DFT results

Calculations on a (100) film of BaPt2Ga2 (about 9 Å thick) with r2SCAN yield a work function of 3.4 eV.
Calculations on the (10-10) facet of intermetallic Ti2NbRu6Al3 (space group P-3m1, No. 164) (slab thickness = 3.7 Å) with optPBE-vdW yield a work function of 4.4 eV.
With r2SCAN, we obtain for the (001) facet of tantalum tungsten silicide TaW3Si8 (space group C2/m, No. 12) (slab thickness = 11.9 Å) a work function of 4.4 eV.
With HSE06, we obtain for the (110) facet of intermetallic Ag5Cu (space group P4/mmm, No. 123) (slab thickness = 8.1 Å) a work function of 4.1 eV.